Simulation summary

| formula | space group | functional | result |
|---|---|---|---|
| CrP₄ | C2/c | r2SCAN+SOC | orbital magnetic moment of chromium with spins along the b axis -0.005 Bohr magnetons; orbital magnetic moment of chromium with spins along [1 0 −0.39] -0.006 Bohr magnetons |
| LaFe₅Al₇ | Imm2 | r2SCAN+SOC | orbital magnetic moment of lanthanum with spins along c -0.006 Bohr magnetons; local orbital moment on La for spin quantisation along the a axis -0.014 Bohr magnetons |